At the optB88-vdW level, Hf2S3Se (space group P3m1, No. 156) (with the lattice vectors of Mo2S3Se) shows an electronic density of states near the Fermi level (within about 0.2 eV) of 0.384 states/eV per atom.
At the PBE level, 1T-PtSSe (ε_biax = +0.8% in the (0001) plane) (remark: doubtful) shows an electronic density of states near the Fermi level (within about 0.2 eV) of 0.149 states/eV per atom.
At the PBE level, CRe2ScSi (space group Cmcm, No. 63) (with the lattice vectors of YRe2SiC) shows an electronic density of states near the Fermi level (within about 0.2 eV) of 0.477 states/eV per atom.
At the r²SCAN+rVV10 level, TiMoSSe3 (space group P3m1) (on the lattice of WMoSSe3) shows an electronic density of states near the Fermi level (within about 0.2 eV) of 0.153 states/eV per atom.
According to PBEsol, NiAs-type MoN (space group P63/mmc) (+0.75% uniaxial strain along [1-100]) has an electronic density of states near the Fermi level (within about 0.2 eV) of 0.466 states/eV per atom, a mean carrier speed at the Fermi energy of 6.941 10⁵ m/s, an E_strain of 0.797 meV per atom and a longitudinal stress in uniaxial tension (+) or compression (−) of 3.662 GPa.
According to PBE, cubic perovskite BaNbO3 (space group Pm-3m) has an electronic density of states near the Fermi level (within about 0.2 eV) of 0.260 states/eV per atom.
According to PBE, CaCu5-type Cu5La (space group P6/mmm, No. 191) has an electronic density of states near the Fermi level (within about 0.2 eV) of 0.653 states/eV per atom.
According to PBE, MnZn3 (space group Cmmm, No. 65) (with the lattice vectors of MnCu3) has an electronic density of states near the Fermi level (within about 0.2 eV) of 0.598 states/eV per atom, a mean carrier speed at the Fermi energy of 3.548 10⁵ m/s, a degree of spin polarisation around E_F of -9.58 % and a highest spin moment of any atom of 2.045 μB. Measurements on unstrained MnZn3 (α) find an ordered moment of 2.5 μB (for Mn, neutron diffraction).
According to PBE, AlGaIn2Sb4 (space group P3m1, No. 156) ((11-20) in-plane biaxial strain of -3.6%, no out-of-plane cell relaxation) has an electronic density of states near the Fermi level (within about 0.2 eV) of 0.024 states/eV per atom and an average in-plane normal stress (+ tensile, − compressive) of -4.196 GPa.
At the GFN1-xTB (tight binding) level, TiSe2 (space group P63/mmc) (at 2 GPa) shows an electronic density of states near the Fermi level (within about 0.2 eV) of 0.849 states/eV per atom and an enthalpy relative to the 1T phase of 132.7 meV per atom.
At the MS2 level, MoS4Ti (space group P2/m, No. 10) (ε_biax = +3% in the (001) plane) shows an electronic density of states near the Fermi level (within about 0.2 eV) of 0.607 states/eV per atom.
At the PBEsol level, NbTe4W (space group P-6m2, No. 187) (ε_biax = -2% in the (0001) plane) shows an electronic density of states near the Fermi level (within about 0.2 eV) of 0.670 states/eV per atom.
According to rVV10, Ti3Cu (space group Pm-3n) (remark: doubtful: the average over energy may be far from the value at the Fermi level itself, and can even change the other way) has an electronic density of states near the Fermi level (within about 0.2 eV) of 1.367 states/eV per atom.
At the PBE level, MoNbCN (space group Pm) (on the lattice of TaNbCN) shows an electronic density of states near the Fermi level (within about 0.2 eV) of 0.488 states/eV per atom.
According to PBE, CoCu6Pt (space group P-6m2, No. 187) has an electronic density of states near the Fermi level (within about 0.2 eV) of 0.830 states/eV per atom, a degree of spin polarisation around E_F of -59.55 % and a highest spin moment of any atom of 1.447 μB.
At the LDA level, Ni (space group Fm-3m) shows an electronic density of states near the Fermi level (within about 0.2 eV) of 1.632 states/eV per atom, a mean carrier speed at the Fermi energy of 2.906 10⁵ m/s, a degree of spin polarisation around E_F of -77.90 %, a G_Hill of 115.7 GPa, a VRH-averaged elastic modulus E of 301.6 GPa and an elastic constant C11 of 351.3 GPa. Experimentally, it has a shear modulus of 76 GPa (typical value), a Young's modulus of 207 GPa (fcc, average) and a C11 of 251 GPa (cubic, single crystal, 298 K, adiabatic).
At the PBEsol level, Fe2Ni (space group C2/m, No. 12) shows an electronic density of states near the Fermi level (within about 0.2 eV) of 0.959 states/eV per atom, a degree of spin polarisation around E_F of -9.14 % and a highest spin moment of any atom of 2.444 μB.
According to PBEsol, Al2NiRu (space group P21, No. 4) has an electronic density of states near the Fermi level (within about 0.2 eV) of 0.476 states/eV per atom.
At the r2SCAN level, VCr3B3C (space group Amm2) shows an electronic density of states near the Fermi level (within about 0.2 eV) of 0.605 states/eV per atom.
According to PBEsol, AgNaSc2Se2Te2 (space group P4/mmm, No. 123) has an electronic density of states near the Fermi level (within about 0.2 eV) of 0.263 states/eV per atom.
According to WC, Ni3Pt (space group Pmmm, No. 47) (+0.8% uniaxial strain parallel to [010]) has an electronic density of states near the Fermi level (within about 0.2 eV) of 1.567 states/eV per atom, a degree of spin polarisation around E_F of -72.35 % and a highest spin moment of any atom of 0.700 μB.
At the PBEsol level, Ga2Ge2Te5 (space group P-3m1, No. 164) (with the lattice vectors of Sc2Ge2Te5) shows an electronic density of states near the Fermi level (within about 0.2 eV) of 0.438 states/eV per atom.
At the LDA level, Sn2TiZr (space group Pmn21, No. 31) (ε_biax = -0.75% in the (010) plane) shows an electronic density of states near the Fermi level (within about 0.2 eV) of 0.360 states/eV per atom, an E_strain of 1.081 meV per atom and an average in-plane normal stress (+ tensile, − compressive) of -1.079 GPa.
According to r2SCAN, zinc silicon nitride (space group P-6m2, No. 187) has an electronic density of states near the Fermi level (within about 0.2 eV) of 0.256 states/eV per atom and a mean carrier speed at the Fermi energy of 5.262 10⁵ m/s.